Simulation summary

With DFT-PBE, we obtain for ZrHfN₂ [P-6m2, #187] (-1.5% biaxial strain in the (0001) plane) a D(E) averaged from about 0.4 eV below to about 0.4 eV above E_F of 0.279 states/eV per atom, an energy difference ΔE with respect to the unstrained lattice of 10.16 meV atom⁻¹ and a mean in-plane stress σ_∥ (positive = tensile) of -9.217 GPa. Calculations on PtSSe [Cm, #8] (P3m1 order) with DFT (LDA) (remark: doubtful) yield a D(E) averaged from about 0.4 eV below to about 0.4 eV above E_F of 0.206 states/eV per atom. Calculations on Sn₃V₁₀Si₃ [P-62m, #189] with DFT-PBE yield a D(E) averaged from about 0.4 eV below to about 0.4 eV above E_F of 0.856 states/eV per atom. Calculations on HfCrSb2 [P-3m1] (+1% biaxial strain in the (0001) plane) with DFT-PBEsol yield a D(E) averaged from about 0.4 eV below to about 0.4 eV above E_F of 0.577 states/eV per atom, a largest atomic spin magnetic moment of 2.722 Bohr magnetons, an energy difference ΔE with respect to the unstrained lattice of 1.286 meV atom⁻¹ and a mean in-plane stress σ_∥ (positive = tensile) of 0.904 GPa. With r²SCAN+rVV10, we obtain for Ca2Mn2N [P4/mmm] (-0.5% biaxial strain in the (001) plane) a D(E) averaged from about 0.4 eV below to about 0.4 eV above E_F of 0.625 states/eV per atom. Calculations on InTh₂H₄ [I4/mcm, #140] (on the lattice of Th2AlH4) with r²SCAN+SOC yield a D(E) averaged from about 0.4 eV below to about 0.4 eV above E_F of 0.229 states/eV per atom. With DFT-PBEsol, we obtain for tellurium (Te) [C2/m, #12] a D(E) averaged from about 0.4 eV below to about 0.4 eV above E_F of 0.550 states/eV per atom and an energy relative to the P3221 phase of 21.53 meV atom⁻¹. Calculations on Ti₂SiGe₃ [C222, #21] (+1% biaxial strain in the (001) plane) with DFT-PBE (remark: doubtful: the average over energy may be far from the value at the Fermi level itself, and can even change the other way) yield a D(E) averaged from about 0.4 eV below to about 0.4 eV above E_F of 0.356 states/eV per atom. Calculations on Mg6CoNi2 [P2] (+2% biaxial strain in the (001) plane, other dimensions held) with DFT-PBE yield a D(E) averaged from about 0.4 eV below to about 0.4 eV above E_F of 0.664 states/eV per atom, a spin polarisation near the Fermi level of -28.20 % and a largest atomic spin magnetic moment of 1.049 Bohr magnetons. With r²SCAN+rVV10, we obtain for NbW₃S₄Te₄ [Pm, #6] (+2.4% biaxial strain in the (010) plane, other dimensions held) a D(E) averaged from about 0.4 eV below to about 0.4 eV above E_F of 0.342 states/eV per atom. Calculations on Ni9Al3C [P4/mmm] (on the lattice of Ni9Ga3C) with vdW-DF-cx yield a D(E) averaged from about 0.4 eV below to about 0.4 eV above E_F of 0.652 states/eV per atom. Calculations on iron monoantimonide (FeSb) [P6₃/mmc, #194] with DFT-PBE (remark: doubtful) yield a D(E) averaged from about 0.4 eV below to about 0.4 eV above E_F of 1.285 states/eV per atom. With DFT-r2SCAN, we obtain for CuBa₂B₂O₆ [R-3m, #166] (at 12 GPa) a D(E) averaged from about 0.4 eV below to about 0.4 eV above E_F of 0.191 states/eV per atom, a spin polarisation near the Fermi level of -99.89 % and a largest atomic spin magnetic moment of 0.691 Bohr magnetons. Calculations on BiHfSrKO₆ [P4/nmm, #129] with DFT-PBEsol (remark: doubtful) yield a D(E) averaged from about 0.4 eV below to about 0.4 eV above E_F of 0.092 states/eV per atom. With DFT (LDA), we obtain for MoSi₇C₈ [R3m, #160] a D(E) averaged from about 0.4 eV below to about 0.4 eV above E_F of 0.121 states/eV per atom. With SCAN, we obtain for CuInO [C2/c, #15] (remark: doubtful: the average over energy may be far from the value at the Fermi level itself, and can even change the other way) a D(E) averaged from about 0.4 eV below to about 0.4 eV above E_F of 0.181 states/eV per atom.